First-principles data

Al2Ti2O7 (C2/m) was studied in r2SCAN50, where its calculated VBM–CBM gap equals 8.16 eV.
Within r2SCAN, W2Mo2Ni (P1) is found to have a maximum distance from W to its first-shell neighbors of 3.203 angstrom.
Within HSE06, Ga2Se2Te (I41md) is found to have a calculated Eg (direct) of 2.687 eV and an orientationally averaged effective hole mass (harmonic average) of 0.491 mₑ.
Within PBEsol, ordered Hf0.75Ti0.25O2 (Pmmm) (P = 4.5 GPa) is found to have a calculated VBM–CBM gap of 1.72 eV.
Zn5CdGeO8 (Immm) (lattice fixed to that of Zn5CdSnO8) was studied in HSE06, where its calculated VBM–CBM gap equals 2.18 eV.
Within AM05, SrSn3Ti4O12 (Amm2) (ε = -1.5% along [010], all other strain components zero) is found to have a calculated Eg (direct) of 1.224 eV.
Within HSE06, KBaHgBi (F-43m) is found to have a calculated VBM–CBM gap of 1.09 eV.
Within r2SCAN, K3OsS4 (I4/mmm) (on the lattice of Rb3OsS4) is found to have a D(E) averaged from about 0.2 eV below to about 0.2 eV above EF of 0.540 states/eV per atom, a spin polarisation in the vicinity of the Fermi level of 16.73 % and a largest atomic spin magnetic moment of 0.937 Bohr magnetons.
Ge2MoTe4 (C2/m) was studied in r2SCAN, where its formation energy equals 0.07 eV per atom.
Within r2SCANh, In5AlP5Sb (P3m1) is found to have a calculated VBM–CBM gap of 0.22 eV.
Within PET-OMat-S (machine-learned potential), Nb5TiC3N3 (P3m1) is found to have a bulk modulus K of 271 GPa.
Within SevenNet-0 (machine-learned potential), Mg2ScCrO6 (C2/m) is found to have a lowest zone-centre optic mode frequency (negative when imaginary) of -50.31 cm-1.
Cr3Au (Pm-3n) was studied in HSE03, where its D(E) averaged from about 0.2 eV below to about 0.2 eV above EF equals 0.781 states/eV per atom.
InAl2P3 (C2/m) (P = 1 GPa) was studied in r2SCAN, where its volume equals 22.2 Å³/atom.
Within r2SCAN, Mg2CuScS4 (I-42m) is found to have an orientationally averaged effective hole mass (harmonic average) of 2.045 mₑ, a G_VRH of 18.80 GPa, a VRH-averaged elastic modulus E of 51.52 GPa, a single-crystal elastic constant C11 of 79.43 GPa and a single-crystal elastic constant C12 of 57.62 GPa.
Pd4Ni (R-3m) (non-spin-polarized) was studied in BEEF-vdW, where its D(E) averaged from about 0.4 eV below to about 0.4 eV above EF equals 2.065 states/eV per atom and its E − E(FM start) equals 155.2 meV per Ni atom.
VNi (I4_1/amd) was studied in HSE06 (remark: doubtful: it includes the strain energy of another functional's geometry), where its formation energy equals -0.13 eV per atom.
Ta2W3Ni (C2) (at 8 GPa) was studied in HSE12s, where its volume equals 15.5 Å³/atom.
Within PET-MAD-S 1.6 (machine-learned potential), Al4SnSe8 (R3m) is found to have a bulk modulus K of 58 GPa.
Ta2Pt3S6Se4 (P3m1) was studied in HSE06+D3(BJ), where its calculated VBM–CBM gap equals 0.00 eV.
Within rVV10, Li7BiO6 (R3) (remark: doubtful: it includes the strain energy of another functional's geometry) is found to have a formation energy of -1.85 eV per atom.
TiNbV2N4 (P4/mmm) was studied in LAK, where its D(E) averaged from about 0.2 eV below to about 0.2 eV above EF equals 0.694 states/eV per atom.
Within r2SCAN, Mg2Cd3AgCu2 (C222) is found to have a D(E) averaged from about 0.2 eV below to about 0.2 eV above EF of 0.216 states/eV per atom.
Within PET-OMat-S (machine-learned potential), InGa2Sc3N6 (Amm2) is found to have a volume of 13.2 Å³/atom.